First-principles data

| crystal | system | functional | remark | vertical level above valence band (charge -1 to -2) [eV] | vertical level below conduction band (charge -1 to -2) [eV] |
|---|---|---|---|---|---|
| a-TiO2 | substitutional osmium impurity at the titanium site, averaged over sites | HSE06 | this method missed its lab check; a learned potential made the glass; only 3 of 6 sites gave a value | 4.19 | 0.06 |